PBEsol + Landauer transport predicts that Ru substituting for Si at the (110) twin boundary in MnP-type NiSi (2.94 solute atoms per nm²) (remark: the same calculation in r2SCAN missed its lab check on pure metals' clean boundaries; may not be converged) has a segregation-induced change in GB specific resistance of 0.58 fΩ m², an AR of 1.73 fΩ m², a mean probability of electron backscattering at the interface of 51.6 % and a G/A (Landauer) of 0.2980 ×10¹⁵ S/m². PBEsol + Landauer transport predicts that Cl at the Σ3 (111)[1-10] symmetric tilt grain boundary (coherent twin) in fcc Ir (substituting for Ir, 1.3 solute atoms per nm²) (remark: the same calculation in r2SCAN missed its lab check on pure metals' clean boundaries; may not be converged) has a segregation-induced change in GB specific resistance of 0.102 fΩ m², an AR of 0.198 fΩ m², a mean probability of electron backscattering at the interface of 27.5 % and a G/A (Landauer) of 1.388 ×10¹⁵ S/m².